{"compound": "Ta2Ir2AlSb", "space_group": "I-42d", "method": "DFT (r2SCAN)", "remark": "doubtful", "electron effective mass [m0]": 0.29}
{"compound": "ZnWN2", "space_group": "P63/mmc", "method": "r²SCAN+SOC", "electron effective mass [m0]": 0.46}
{"compound": "monoclinic Cd₂Zn₂TeS₃", "space_group": "Cm", "method": "DFT (PBEsol)", "remark": "doubtful: the gap is so narrow that the bands may be inverted", "electron effective mass [m0]": 0.11}
{"compound": "GaAl2Se3", "space_group": "C2/m", "method": "rev-vdW-DF2", "electron effective mass [m0]": 0.26}